K2Zn6O7 (P42/mnm) by r2SCAN -> heat of formation -1.63 eV per atom
L21 TiCo2Mn by PBE -> heat of formation -0.30 eV per atom
Mg2CdZnO4 (Pm) by PBEsol (remark: doubtful: it includes the strain energy of another functional's geometry) -> heat of formation -1.92 eV per atom
InAlN2 (P3m1) by MACE-MPA-0 (machine-learned potential) -> heat of formation -0.61 eV per atom